Compound; Symmetry; System; Functional; Result
zinc-blende SiGe(110) surface; #216; 15.7 Å slab, dangling bonds saturated with H; PBE; conduction band minimum below the vacuum level 3.6 eV
orthorhombic BaSr2Zr2SnO9; #65; -; PBE; me* 0.52 m_0
HfTiTe4; -; neutral V_Ti defect in a sheet, 36-atom supercell; r2SCAN+D3(BJ); work function Φ 5.2 eV
HfZrSe4; P21/m; (010) surface, 7.9 Å film; HSE06@PBE; calculated minimum direct band gap 1.789 eV